Calculated properties

r²SCAN predicts that Zn2Ga5 (C2/c) has a nearest neighbours (Zn–Ga) of 2.66 Å. r²SCAN gives TaNb5W2 (I4/mmm) a nearest neighbours (Nb–W) of 2.79 Å, a nearest neighbours (Nb–Nb) of 2.86 Å and a nearest neighbours (Ta–Nb) of 2.86 Å. r²SCAN gives YPSe (Pnma) a nearest neighbours (P–P) of 2.36 Å and a nearest neighbours (Y–Se) of 2.90 Å. r²SCAN gives La3Ir2Ge7 (Cmmm) a nearest neighbours (Ir–Ge) of 2.44 Å and a nearest neighbours (La–Ge) of 3.11 Å. r²SCAN gives TaAgZn2 (P4/mmm) a nearest neighbours (Ag–Zn) of 2.76 Å and a nearest neighbours (Ta–Zn) of 2.81 Å. r²SCAN gives BaRuO4F (P-1) a nearest neighbours (Ru–O) of 1.71 Å and a nearest neighbours (Ba–F) of 2.53 Å. r2SCAN+rVV10 predicts that C2H6N8O3Pb (P21/c) has a nearest neighbours (O–H) of 0.98 Å, a nearest neighbours (N–N) of 1.31 Å, a nearest neighbours (C–N) of 1.33 Å and a nearest neighbours (Pb–O) of 2.59 Å. r2SCAN+U predicts that Ba2MnSi2O7 (P42/mnm) has a nearest neighbours (Si–O) of 1.60 Å, a nearest neighbours (Mn–O) of 2.06 Å and a nearest neighbours (Ba–O) of 2.62 Å. r2SCAN+U+rVV10 predicts that TlPbCo2Br8 (R-3) has a nearest neighbours (Co–Br) of 2.35 Å, a nearest neighbours (Pb–Br) of 2.93 Å and a nearest neighbours (Tl–Br) of 3.66 Å. r2SCAN+rVV10 gives KIn5I6 (C2/m) a nearest neighbours (In–I) of 3.44 Å and a nearest neighbours (K–I) of 3.46 Å. r2SCAN+rVV10 predicts that SbOF (Pbca) has a nearest neighbours (Sb–F) of 1.97 Å and a nearest neighbours (Sb–O) of 2.00 Å. r2SCAN+rVV10 gives AuSn2GeTe4 (P2/m) a nearest neighbours (Au–Te) of 2.93 Å, a nearest neighbours (Ge–Te) of 2.95 Å and a nearest neighbours (Sn–Te) of 3.08 Å. r2SCAN+U predicts that CuNiRhO4 (Imma) has a nearest neighbours (Cu–O) of 1.92 Å, a nearest neighbours (Rh–O) of 1.99 Å and a nearest neighbours (Ni–O) of 2.02 Å. r²SCAN predicts that Ba2ZnIn (Fm-3m) has a nearest neighbours (Ba–In) of 3.63 Å and a nearest neighbours (Ba–Zn) of 3.63 Å. r²SCAN predicts that ScMgPdGa (F-43m) has a nearest neighbours (Mg–Pd) of 2.83 Å, a nearest neighbours (Sc–Ga) of 2.83 Å and a nearest neighbours (Sc–Pd) of 2.83 Å. r²SCAN predicts that Sc3RhAu2 (P4/mmm) has a nearest neighbours (Sc–Rh) of 2.81 Å and a nearest neighbours (Sc–Au) of 2.91 Å. r²SCAN predicts that BaGa4Sb2O12 (I4/m) has a nearest neighbours (Ga–O) of 1.92 Å, a nearest neighbours (Sb–O) of 1.95 Å and a nearest neighbours (Ba–O) of 2.76 Å. r2SCAN+rVV10 predicts that Pb2PaCl8 (C2/m) has a nearest neighbours (Pb–Cl) of 2.60 Å and a nearest neighbours (Pa–Cl) of 2.65 Å. r2SCAN+rVV10 gives CaPbZnCl6 (P-31c) a nearest neighbours (Zn–Cl) of 2.46 Å, a nearest neighbours (Ca–Cl) of 2.71 Å and a nearest neighbours (Pb–Cl) of 2.89 Å. r²SCAN predicts that Sc12Cr5C15 (P-62m) has a nearest neighbours (C–C) of 1.33 Å, a nearest neighbours (Cr–C) of 1.79 Å and a nearest neighbours (Sc–C) of 2.19 Å. r2SCAN+rVV10 predicts that Tl3CeNp3S8 (R-3m) has a nearest neighbours (Np–S) of 2.78 Å, a nearest neighbours (Ce–S) of 2.80 Å and a nearest neighbours (Tl–S) of 3.23 Å. r2SCAN+rVV10 predicts that C9H7NS2 (P21/c) has a nearest neighbours (H–N) of 1.03 Å, a nearest neighbours (C–H) of 1.08 Å, a nearest neighbours (C–N) of 1.35 Å, a nearest neighbours (C–C) of 1.36 Å and a nearest neighbours (C–S) of 1.68 Å. r²SCAN predicts that Sm2Bi2Ti3O12 (I4/mmm) has a nearest neighbours (Ti–O) of 1.78 Å, a nearest neighbours (Bi–O) of 2.28 Å and a nearest neighbours (Sm–O) of 2.46 Å. r2SCAN+rVV10 gives Yb2GeSe4 (P21/m) a nearest neighbours (Ge–Se) of 2.37 Å and a nearest neighbours (Yb–Se) of 2.90 Å. r²SCAN gives CeOsGeH2 (Cmcm) a nearest neighbours (Os–H) of 1.72 Å, a nearest neighbours (Ce–H) of 2.37 Å and a nearest neighbours (Os–Ge) of 2.64 Å. r2SCAN+rVV10 predicts that CrMo2Te6 (C2/m) has a nearest neighbours (Mo–Te) of 2.69 Å and a nearest neighbours (Cr–Te) of 2.70 Å. r²SCAN gives BaWO2F4 (P2/c) a nearest neighbours (W–O) of 1.73 Å, a nearest neighbours (W–F) of 1.90 Å and a nearest neighbours (Ba–F) of 2.60 Å. r²SCAN predicts that Sc3PdPt2Ga3 (P-62m) has a nearest neighbours (Pd–Ga) of 2.60 Å, a nearest neighbours (Pt–Ga) of 2.67 Å and a nearest neighbours (Sc–Pt) of 2.79 Å. r²SCAN gives YMnCoB2 (I-4m2) a nearest neighbours (Co–B) of 2.05 Å, a nearest neighbours (Mn–B) of 2.05 Å and a nearest neighbours (Y–B) of 2.86 Å. r2SCAN+rVV10 gives GeOCl2 (Pnna) a nearest neighbours (Ge–O) of 1.75 Å and a nearest neighbours (Ge–Cl) of 2.11 Å. r²SCAN gives PdPt7 (Fm-3m) a nearest neighbours (Pd–Pt) of 2.78 Å and a nearest neighbours (Pt–Pt) of 2.78 Å. r²SCAN gives VMoIr2 (P4/mmm) a nearest neighbours (Mo–Ir) of 2.71 Å and a nearest neighbours (V–Ir) of 2.71 Å.